DFT results

[DFT (r2SCAN)] Ba₂CaAg₂CuF₁₄ (space group C2/c): mean electron mass = 44.00 m_e
[DFT (r2SCAN)] ordered Mg₁.₅Zn₁.₅Ga₄ (space group Immm): absorption of a small sphere in water (400 to 700 nm) = 6.4 μm²/μm³, absorption of a small sphere in water (700 to 1350 nm) = 2.5 μm²/μm³
[r2SCAN+rVV10] Rb3InNp2S6 (space group C2/m): energy of formation = -1.62 eV/atom
[r2SCAN+rVV10] BaP5 (space group P21/m): permittivity at 633 nm (ε1) = 9.2, permittivity at 633 nm (ε2) = 3.6
[DFT (r2SCAN)] TaNb₈ (space group I4/mmm): permittivity at 633 nm (ε1) = -1.7, permittivity at 633 nm (ε2) = 16
[DFT (r2SCAN)] CuPtSbS₂ (space group Cmc2₁): interband ε2 (0.5 eV) = 2.0, interband ε2 (0.75 eV) = 10, interband ε2 (1 eV) = 19, interband ε2 (1.25 eV) = 16, interband ε2 (1.5 eV) = 16, interband ε2 (2 eV) = 14
[r2SCAN+U] Cu₃Fe₄(PO₄)₆ (space group P1̄): shear modulus = 55.6 GPa, Young's modulus = 144 GPa, Poisson ratio = 0.30, density = 4.01 g/cm³, hydrostatic bulk modulus = 114 GPa, universal anisotropy index = 0.86
[DFT (r2SCAN)] Rh₅Pd (space group P4/mmm): interband ε2 (0.5 eV) = 195, interband ε2 (0.75 eV) = 89, interband ε2 (1 eV) = 64, interband ε2 (1.25 eV) = 52, interband ε2 (1.5 eV) = 42, interband ε2 (2 eV) = 26
[DFT (r2SCAN)] Mn₂Ni₄Zn₃ (space group P3̄m1): plasma frequency = 5.71 eV, rms Fermi velocity = 6.37 ×10⁵ m/s, resistivity times mean free path = 11.0 ×10⁻¹⁶ Ω m², lowest plasma frequency = 5.25 eV, highest plasma frequency = 5.93 eV, resistivity times mean free path along best axis = 10.5 ×10⁻¹⁶ Ω m²
[r2SCAN+U] MgCrP₄O₁₂ (space group C2/c): quadrupole coupling size (Cr) = 26.0 MHz, highest NQR line (Cr) = 13.1 MHz
[r2SCAN+rVV10] CsCuPuCl₆ (space group C2): volume = 32.5 Å³/atom
[DFT (r2SCAN)] Ca₃Hf₂TiAs₆ (space group C2/m): wavelength (dip in reflectance) = 510 nm, reflectance (dip in reflectance) = 33 %